First-principles data

Calculations on Ta2Pd2AlIn (P-4m2) with HISS (remark: doubtful) yield a directionally averaged hole effective mass (harmonic mean) of 0.165 m₀.
Calculations on Ta2RhAuCo2Cd2 (P-4m2) (+2% biaxial strain in the (110) plane) with BEEF-vdW yield a density of states N(E) averaged over approximately E$_{F}$ ± 0.4 eV of 0.618 states/eV per atom, a spin polarization around the Fermi energy of 1.01 % and a highest spin moment of any atom of 1.115 Bohr magnetons.
With LDA, we obtain for carbon diselenide (P4$_{2}$/mnm) (at 2 GPa, starting from the P42/mnm structure) a mean atomic volume of 23.5 Å^3/atom.
Calculations on Ti$_{7}$Rh$_{6}$ (R-3m) with PBEsol yield a density of states N(E) averaged over approximately E$_{F}$ ± 0.4 eV of 1.044 states/eV per atom.
Calculations on LaYbSe$_{2}$S (Cmc2$_{1}$) (uniaxial [010] strain of +2.25%, laterally clamped) with PBEsol (remark: 4f levels left out) yield a theoretical band gap of 0.47 eV.
With HSE12s, we obtain for Ag$_{3}$AlS$_{4}$ (Amm2) (remark: doubtful: it includes the strain energy of another functional's geometry) an E − E(I-42m ordering) of 10.47 meV atom⁻¹.
With HSE06, we obtain for CdZnTe$_{2}$ (P-4m2) (uniaxially strained by +3% along [110]) a lowest photon energy hν with α ≥ 10 μm⁻¹ of 2.969 eV, a spectral reflectance at 589 nm of 24.75 %, an index of refraction n for 589 nm light of 2.971, an extinction coefficient k at 589 nm of 0.153, an index of refraction n for 193 nm light of 1.981 and an extinction coefficient k at 193 nm of 1.925.
With BLYP, we obtain for TaMoB (Cmcm) (remark: doubtful: it includes the strain energy of another functional's geometry) a formation enthalpy of -0.42 eV/atom.
Calculations on Sr$_{4}$Al$_{5}$La (P4/mmm) with r2SCAN yield a formation enthalpy of -0.16 eV/atom.
With vdW-DF-cx, we obtain for Cs$_{2}$Rb$_{2}$KCuSb$_{2}$ (R-3m) ((10-10) plane strained biaxially by +2%, remaining dimensions unchanged) a theoretical direct gap E$_{g}$,dir of 0.682 eV.
Calculations on La2VNiO6 (R-3) (-1% biaxial strain in the (0001) plane) with r2SCAN (remark: not the ground state) yield a relative change in the (0001) interplanar spacing of 0.860 %.
Calculations on Fe2Pd8Pt (C2/m) with r2SCAN yield a net spin moment of 0.88 Bohr magnetons per atom.
Calculations on K$_{2}$LiCrH$_{6}$ (P-3m1) with HSE06 yield a highest spin moment of any atom of 2.978 Bohr magnetons.
With PET-OMat-S (machine-learned potential), we obtain for Hf4InGaN2 (P-6m2) a mean atomic volume of 16.3 Å^3/atom.
Calculations on Fe$_{2}$Ni$_{3}$Cu (P4/mmm) with OFR2 yield a net spin moment of 1.14 Bohr magnetons per atom.
With EAM (force field), we obtain for MgTaCu$_{4}$ (F-43m) ((001) in-plane biaxial strain of +0.75%) a mean atomic volume of 14.5 Å^3/atom.
Calculations on NiBiNO (P4/nmm) (under 3 GPa) with N12 yield a density of states N(E) averaged over approximately E$_{F}$ ± 0.2 eV of 0.245 states/eV per atom.
With M06-SX, we obtain for Na2Bi2O2SSe (Cmm2) (P4mm order) a theoretical band gap of 1.95 eV.
Calculations on ZrPtSi (P6$_{3}$mc) with HSE06 yield a density of states N(E) averaged over approximately E$_{F}$ ± 0.2 eV of 0.174 states/eV per atom.
Calculations on Ca$_{2}$Au$_{2}$Ga$_{3}$Al (Cm) (uniaxially strained by +3.6% along [100]) with rVV10 yield a density of states N(E) averaged over approximately E$_{F}$ ± 0.2 eV of 0.300 states/eV per atom.
With HSE06, we obtain for a 2D sheet of Ge$_{2}$SeTe a theoretical band gap of 0.91 eV.
With LC-ωPBE, we obtain for Ag$_{6}$AsPO$_{8}$ (R3) ((10-10) in-plane biaxial strain of -1.5%) a theoretical direct gap E$_{g}$,dir of 7.262 eV.
With r2SCAN, we obtain for Nb$_{3}$V$_{5}$Pd (Imm2) a unit-cell edge length a of 3.174 angstrom, a b-axis lattice constant of 9.185 angstrom, a lattice parameter c of 9.322 angstrom, a density of 7.820 g/cm3 and a mean distance to the closest neighbouring atom of 2.630 angstrom.
With r2SCAN+rVV10, we obtain for HfMoS$_{2}$Te$_{2}$ (P-6m2) a formation enthalpy of -0.98 eV/atom.